Calculated properties

r²SCAN ΔSCF on r²SCAN+rVV10 geometries gives a surface N atom (bonded to 2 H and Al, and to Al of the adsorbate; accepting an H bond from N, donating 2 H bonds to N; 0.1 Å above the adsorbate-free surface's top heavy atom) beside intact adsorbed AlMe3 on AlN(0001) with 75% NH2 and 25% NH3 on the top-layer Al sites (areal coverage of 1.00 per square nanometer) (remark: its lab check passed, but had no case like this; the slab has an unscreened polarization field) a final-state component of the N 1s CLS (referenced to the substrate line) of 0.65 eV.